Computed values

Calculations on the initial uptake of trichloro(cyclopentadienyl)hafnium with no inhibitor on pristine Cu(111) compared to a-TiO2 with a surface OH density of 4.1 per nm² (gas-phase precursor at a pressure of 10 Pa) with transition-state theory on rev-vdW-DF2//r2SCAN+rVV10 (no better than guessing on published processes) (remark: this method missed its lab check on sticking probabilities; first steps on ideal surfaces, not a film's selectivity; one patch of a glass that a learned potential made; the limits are for a further step that takes 1 s or no time; this approach missed its lab check on selectivity) yield a lower limit of log10 of the uptake-rate ratio Cu(111)/TiO2 at 150 °C of -9.6, a lower limit of log10 of the uptake-rate ratio Cu(111)/TiO2 at 250 °C of -11.2, a lower limit of log10 of the uptake-rate ratio Cu(111)/TiO2 at 350 °C of -12.1, an upper bound for the uptake rate on Cu(111) relative to that on TiO2, as log10, at 150 °C of -0.1, an upper bound for the uptake rate on Cu(111) relative to that on TiO2, as log10, at 250 °C of -0.6 and an upper bound for the uptake rate on Cu(111) relative to that on TiO2, as log10, at 350 °C of -1.2.